| crystal | space group | functional | result |
|---|---|---|---|
| GaZr | I41/amd | r²SCAN | λ_e-ph 0.26; share of the total EPC constant due to the three lowest-frequency phonon branches 27 %; superconducting critical temperature T_c 0.00 K; superconducting Tc from anisotropic theory 0.00 K; phonon-enhanced Sommerfeld coefficient 2.7 mJ/(K² mol of formula units); total DOS at the Fermi level (both spins) 0.46 per eV per atom |
| C2Nb2V | C2/m | r²SCAN | λ_e-ph 0.37; share of the total EPC constant due to the three lowest-frequency phonon branches 19 %; superconducting critical temperature T_c 0.28 K; superconducting Tc from anisotropic theory 0.31 K; T_c^McMillan 0.33 K; superconducting transition temperature from the Allen–Dynes formula 0.33 K |
| CSc3Sn | Pm-3m | PBEsol + spin-orbit coupling | λ_e-ph 0.17; share of the total EPC constant due to the three lowest-frequency phonon branches 6 %; superconducting critical temperature T_c 0.00 K; superconducting Tc from anisotropic theory 0.00 K; phonon-enhanced Sommerfeld coefficient 7.1 mJ/(K² mol of formula units); total DOS at the Fermi level (both spins) 0.51 per eV per atom |
| inverse Heusler Fe2NiSi | - | GGA-PBEsol | λ_ep (minority spin) 0.61; λ_tr (minority spin) 0.75 |
| A15 Mo3Sn | - | r²SCAN | λ_e-ph 0.48; share of the total EPC constant due to the three lowest-frequency phonon branches 14 %; superconducting critical temperature T_c 1.3 K; superconducting Tc from anisotropic theory 1.4 K; T_c^McMillan 1.4 K; superconducting transition temperature from the Allen–Dynes formula 1.4 K |
| MoB (molybdenum monoboride) | I41/amd | r²SCAN | λ_e-ph 0.40; share of the total EPC constant due to the three lowest-frequency phonon branches 24 %; superconducting critical temperature T_c 0.65 K; superconducting Tc from anisotropic theory 0.74 K; T_c^McMillan 0.74 K; superconducting transition temperature from the Allen–Dynes formula 0.75 K |
| BaGa6Zn | P4/mmm | r²SCAN | λ_e-ph 0.47; share of the total EPC constant due to the three lowest-frequency phonon branches 24 %; superconducting critical temperature T_c 0.60 K; superconducting Tc from anisotropic theory 0.63 K; T_c^McMillan 0.71 K; superconducting transition temperature from the Allen–Dynes formula 0.73 K |
| TaW | Imma | PBEsol + spin-orbit coupling | λ_e-ph 0.31; share of the total EPC constant due to the three lowest-frequency phonon branches 32 %; superconducting critical temperature T_c 0.00 K; superconducting Tc from anisotropic theory 0.00 K; phonon-enhanced Sommerfeld coefficient 4.2 mJ/(K² mol of formula units); total DOS at the Fermi level (both spins) 0.68 per eV per atom |